Computed values

We ran r²SCAN on a Zn atom (bonded to 4 O; 3.20 Å from the defect) at interstitial H (charge +1; as a hydroxyl; nearest metals Zn at 2.4 Å, In at 2.7 Å, In at 2.7 Å, Zn at 2.8 Å and In at 2.9 Å) in amorphous In-Zn oxide (In:Zn = 2:1) (remark: not checked against measurements; a learned potential made the glass; includes a lasting rearrangement of the glass; without the cell's charged background, about 0.2 eV higher per unit of positive charge; with the core hole its sign may differ) and found that its Zn 1s XPS binding energy shift (initial-state approximation) referenced to the mean of all Zn sites in the defect-free film is 0.06 eV and its change in the atom's initial-state Zn 1s binding energy on introducing the defect is -0.03 eV.
We ran ωB97M-V/SMD//B3LYP-D4 on Si-O bond breaking (Zr silicate cluster: Si(OH)₃-OZr(OH)₃, etchant: H₃PO₄, solvent: water) (3 extra explicit H2O, [etchant] = 1 M, associative pathway) (remark: this method missed its lab check; includes the metal's uptake of water; the metal may hold too few waters; forms with a further bridge, which can be much lower, were left out) and found that its ΔG(separated reactants → reactant complex) at 25 °C is -62.3 kJ mol⁻¹, its activation free energy from the separated reactants to the first transition state (Si–O bond formation) at 25 °C is -5.6 kJ mol⁻¹, its ΔG(INT) vs. separated reactants (adduct, 25 °C) is -6.5 kJ mol⁻¹, its G_rel(TS2) at 25 °C (Si–O bond rupture, isolated reactants = 0) is 6.4 kJ mol⁻¹ and its ΔG of the product complex vs. separated reactants (25 °C) is -23.5 kJ mol⁻¹.